crystal & space group & case & method & polarization anisotropy of the absorption onset [eV] & linear absorption coefficient at a wavelength of 589 nm [per μm] & theoretical maximum solar cell efficiency for a film 500 nm thick [%] & IPA optical dielectric constant \\
\hline
In2Ga3As3S3 & Pmm2 & gap: own, wavelength: 589, thickness: 500 & r2SCAN+rVV10 with independent particles and r2SCAN+rVV10's gap & 0.38 & 4.98 & 26.2 & 8.45 \\